Calculated properties

Compound; Functional; Remark; Result
cubic CdTe(110) on top of orthorhombic Ba₂ZnAs₂(010); r2SCAN+rVV10; -; "work of separation 0.466 J/m²; shortest distance across 2.78 Å; interface dipole 1.74 eV"
P63/mmc Dy(10-10) on Cmcm ZrGe2(010); r2SCAN+rVV10; -; "work of separation 3.40 J/m²; shortest distance across 2.83 Å; contact potential -1.84 eV"
Im-3m Li(110) on Fd-3m LaNi2(110); r2SCAN+rVV10; -; "work of separation 1.57 J/m²; shortest distance across 2.42 Å; contact potential 0.579 eV"
hexagonal InN(11-20) on top of 1:2 ordered perovskite Ba₃MgNb₂O₉(10-12); r2SCAN+rVV10; -; "work of separation 1.16 J/m²; shortest distance across 2.07 Å; interface dipole 0.603 eV"
P63/mmc Tb(10-10) on Cmce Ga(001); r2SCAN+rVV10; -; "work of separation 2.54 J/m²; shortest distance across 2.83 Å; contact potential -0.801 eV"
P-3m1 SrZn2P2(10-11) on Fm-3m MgS(100); r2SCAN+rVV10; -; "work of separation 0.410 J/m²; shortest distance across 2.91 Å; interface dipole -0.00901 eV"
cubic Si(100) on top of monoclinic As₂Te₃(001); r2SCAN+rVV10; -; "work of separation 1.46 J/m²; shortest distance across 2.37 Å; interface dipole 0.199 eV"
orthorhombic CaTi₂O₄(001) on top of tetragonal CuAl₂(110), lattice match 3; r2SCAN+rVV10; -; "work of separation 1.51 J/m²; shortest distance across 1.90 Å; contact potential -1.90 eV"
perovskite YCrO₃(100) on top of rhombohedral LaAlO₃(11-20); r2SCAN+rVV10; -; "work of separation 3.70 J/m²; shortest distance across 1.93 Å; interface dipole -0.0571 eV"
P63/mmc WSe2(0001) on I4/mmm Ba2HfS4(110); r2SCAN+rVV10; -; "work of separation 0.220 J/m²; shortest distance across 3.11 Å; interface dipole -0.0484 eV"
C15 PrMg₂(110) on top of fcc Ni(110); r2SCAN+rVV10; -; "work of separation 3.38 J/m²; shortest distance across 2.47 Å; contact potential -1.06 eV"
monoclinic LuTaO₄(010) on top of monoclinic Nb₂O₅(111); r2SCAN+rVV10; -; "work of separation 1.12 J/m²; shortest distance across 1.97 Å; interface dipole 0.337 eV"
trigonal SnSe₂(0001) on top of cubic AlAs(111)A; r2SCAN+rVV10; -; "work of separation 1.22 J/m²; shortest distance across 2.37 Å; interface dipole 0.457 eV"
orthorhombic Ru₂Si(001) on top of orthorhombic Ru₄Si₃(001); r2SCAN+rVV10; -; "work of separation 5.49 J/m²; shortest distance across 2.37 Å; contact potential 0.157 eV"
P4/mbm Nb3Si2(100) on I41/a BaWO4(112); r2SCAN+rVV10; this method failed a lab check: work of separation; work of separation 1.54 J/m²
antifluorite Rh₂P(111) on top of orthorhombic AuSn₄(001); r2SCAN+rVV10; -; "work of separation 2.04 J/m²; shortest distance across 2.67 Å; contact potential 0.368 eV"
fcc Pd(100) on top of CrB-type TaB(111); r2SCAN+rVV10; -; "work of separation 4.96 J/m²; shortest distance across 2.08 Å; contact potential 0.781 eV"
monoclinic TaS₃(10-2) on top of cubic HfRu(100); r2SCAN+rVV10; -; "work of separation 3.53 J/m²; shortest distance across 2.53 Å; contact potential 1.10 eV"
hexagonal InGaO₃(10-12) on top of cubic SrTe(100); r2SCAN+rVV10; -; "work of separation 0.848 J/m²; shortest distance across 2.34 Å; interface dipole 1.32 eV"
cubic Ir(110) on top of hexagonal WC(10-10), lattice match 2; r2SCAN+rVV10; -; "work of separation 5.04 J/m²; shortest distance across 1.95 Å; contact potential -0.204 eV"
half-Heusler YNiSb(100) on top of cubic Ge(100); r2SCAN+rVV10; -; "work of separation 1.78 J/m²; shortest distance across 2.23 Å; interface dipole -0.770 eV"
orthorhombic CaZrO₃(100) on top of cubic BP(110); r2SCAN+rVV10; -; "work of separation 1.82 J/m²; shortest distance across 1.46 Å; interface dipole -2.02 eV"
cubic HoTl(110) on top of hexagonal Ru(10-11), lattice match 2; r2SCAN+rVV10; -; "work of separation 3.74 J/m²; shortest distance across 2.65 Å; contact potential -1.21 eV"
Fm-3m AcH2(111) on Fm-3m Cu(111); r2SCAN+rVV10; -; "work of separation 2.01 J/m²; shortest distance across 1.75 Å; contact potential -2.73 eV"